crystal  symmetry  system  method  result
inverse perovskite Sc3AlN  -  -  r2SCAN  high-energy cut-off of the phonon spectrum 65 meV
CaRh2O4  Fd-3m  electrons as charge carriers  HSE06 + SOC  absolute Seebeck coefficient S(T = 300 K) at doping level N = 1e+18 cm⁻³ -632 μV K⁻¹; absolute Seebeck coefficient S(T = 300 K) at doping level N = 1e+19 cm⁻³ -435 μV K⁻¹; absolute Seebeck coefficient S(T = 300 K) at doping level N = 1e+20 cm⁻³ -242 μV K⁻¹; absolute Seebeck coefficient S(T = 300 K) at doping level N = 1e+21 cm⁻³ -86 μV K⁻¹